crystal & case & method & remark & Bader charge of F (ground state) [e] & Bader charge of F (with the core hole, counting its charge) [e] & adsorbate's gain of Bader electrons with the core hole (which overstates the charge transfer) & range of the initial-state F 1s shifts over the like atoms (highest less lowest) [eV] \\
\hline
hydroxylated monoclinic HfO2(-111), with 2.3 terminal OH and 2.3 bridging OH per nm² & F atom (in F4HMoO; bonded to Mo, and to Hf of the surface; one of 2 alike) of the adsorbed product of the step O-MoF5* + H2O → O-MoF4(OH)* + HF (earlier: MoF6 binds at O-H and loses F as HF), coverage 0.76 per nm² & r2SCAN on r2SCAN+rVV10 geometries & the product may have lower forms & -0.73 & -0.03 & 0.22 & 0.13 \\